Simulation summary

Formula, Symmetry, Case, Theory, Remark, Result
Cr3Te2Se2, P-3m1, -, r2SCAN+rVV10, the magnetic order is undecided, net magnetic moment μ 1.43 Bohr magnetons per atom
BeSc3B3S, "P3m1, trigonal", spin-orbit: if heavy, r2SCAN meta-GGA, -, "ρ(300 K) for 8 nm × 8 nm wire (r2SCAN, SOC-corrected where applicable) 40.1 μΩ·cm"
Be4Ba3Si4B4O21, "Pmn2_1, orthorhombic", -, r2SCAN meta-GGA, -, average volume per atom 10.3 Å^3/atom
SnPt2O6, "Pm, monoclinic", -, r2SCAN meta-GGA, -, calculated lowest direct bandgap 1.81 eV
Lu2SbSe, "R-3m, rhombohedral", -, "r2SCAN+rVV10, from the Fermi surface", -, average plasma frequency ωp 4.53 eV
Al2HgS2, "P-6m2, hexagonal", -, r2SCAN+rVV10, -, net magnetic moment μ 0.00 Bohr magnetons per atom
CoCuSi4, R-3m, spin-orbit: if heavy, r2SCAN meta-GGA, -, "logarithmic average phonon frequency ω_log in r2SCAN, including any spin-orbit correction 14.8 meV; clean-limit London penetration depth (r2SCAN, with any spin-orbit correction) 41 nm; coherence length ξ of the defect-free superconductor from r2SCAN, with any correction for spin-orbit interaction 1477 nm; λ × mean-squared phonon energy from r2SCAN (SOC correction included, if any) 248 meV²"
MgNaAs, "P4/nmm, tetragonal", "temperature: 900, bands: hse06, carriers: holes, doping: 19", phonons at Γ and the response to a field (r2SCAN+rVV10), -, DC dielectric constant specified in the AMSET settings 15.3; effective polar-mode energy Epo 24 meV
Mo3W4Te6S8, "P-6, hexagonal", -, r2SCAN+rVV10, -, E_form -0.63 eV/atom
AlSb3, P3m1, -, r2SCAN+rVV10, -, net magnetic moment μ 0.00 Bohr magnetons per atom
GaFe7Ba8Si4O28, "P1, triclinic", -, r2SCAN+U, -, E_form -2.68 eV/atom
InBi4S7, "Cm, monoclinic", (001) surface, r2SCAN+rVV10, -, surface formation energy 0.30 J m-2
Ti4CN2, Cmmm, -, r2SCAN meta-GGA, -, density 5.02 g/cm3; energy above the lowest-energy combination of other phases 0 meV/atom; cohesive energy (E_coh) 6.64 eV/atom; D(EF) 0.32 per eV per atom
Pt3S2, "Immm, orthorhombic", -, r2SCAN+rVV10, -, compression modulus 166 GPa
CuO, C2/c, temperature: 300, Boltzmann equation in r2SCAN+U, without scattering by spins, "κl,avg at room temperature from r²SCAN+U 54.9 W/m·K; lowest directional κL at room temperature (r2SCAN+U, phonon BTE) 37.67 W/m·K; κL,max/κL,min at room temperature from the r²SCAN+U phonon BTE 1.95"
Zn2PtSi, "I4_1/amd, tetragonal", -, r2SCANh, -, calculated bandgap 0.25 eV